First-principles data

CoNi3GeSi3 [Pm, No. 6], +2% biaxial strain in the (010) plane by r2SCAN => DOS within ~0.2 eV of EF 0.282 states/eV per atom, strain energy Es 3.294 meV atom⁻¹, average in-plane stress (σxx + σyy)/2 (tensile > 0) 1.984 GPa
SnGeTe2 [R3m] by rev-vdW-DF2 => E_form -0.22 eV atom⁻¹
WTaCSi [R3m, No. 160] by revTPSS (remark: doubtful: it includes the strain energy of another functional's geometry) => E_form -0.20 eV atom⁻¹
AlB2-type vanadium diboride [P6/mmm, No. 191], -1.6% uniaxial strain along [1-100] by PBEsol (remark: without LO-TO splitting) => highest optical phonon frequency at Γ 978 1/cm
Al3As2Sb [Imm2, No. 44], +1% biaxial strain in the (001) plane by PBEsol => strain energy Es 1.425 meV atom⁻¹, average in-plane stress (σxx + σyy)/2 (tensile > 0) 0.932 GPa
Ag-Cd-Sn compound Ag3Cd3Sn2 [Pmm2, No. 25] by PET-OMAD-S (machine-learned potential) (remark: doubtful: it relaxed to a cell whose proportions differ from the given one's by over 8%) => V/N 20.4 Å³ per atom
cubic CsPbBr3 [Pm-3m], at 1 GPa by PBE => lattice constant a 5.914 angstrom, mass per unit volume 4.654 g cm⁻³, average distance from each atom to its closest neighbor 3.202 angstrom, minimum distance from Pb to its nearest neighbors 2.957 angstrom, largest Pb–ligand distance in the first coordination shell 2.957 angstrom, volumetric change -4.679 %; vs experimental value: CsPbBr3 (cubic perovskite, Pm-3m) at ambient pressure: a = 5.874 Å; CsPbBr3 (orthorhombic, Pnma) at ambient pressure: density 4.87 g/cm³ (300 K)
In4Se3S [P3m1, No. 156] by PET-OMat-S+D3(BJ) (machine-learned potential) => E_form -0.51 eV atom⁻¹
Ruddlesden–Popper Sr3Ti2O7, +2% biaxial strain in the (001) plane by PBE => lattice constant a 4.013 angstrom, length of lattice vector c 20.20 angstrom, mass per unit volume 4.803 g cm⁻³, average distance from each atom to its closest neighbor 2.127 angstrom, minimum distance from O to its nearest neighbors 1.939 angstrom, largest O–ligand distance in the first coordination shell 2.007 angstrom; vs experimental value: unstrained Sr3Ti2O7 (Sr3Ti2O7 type, I4/mmm): a = 3.9, c = 20.38 Å
MoAsBr [P-6m2, No. 187] by LDA => DOS within ~0.2 eV of EF 0.954 states/eV per atom
lithium tantalum niobium oxide (Li2TaNbO6) [P4/mmm, No. 123] by MACE-MPA-0 (machine-learned potential) => frequency of the lowest Γ-point optical mode (negative values denote imaginary frequencies) -250.9 1/cm
Zn3CTe [Pmmm, No. 47] by LDA => E_form 0.38 eV atom⁻¹